Si: silicon with 2 P added and 1 Si removed, structure c4e3ae by PBEsol → energy referenced to the starting point -0.47 eV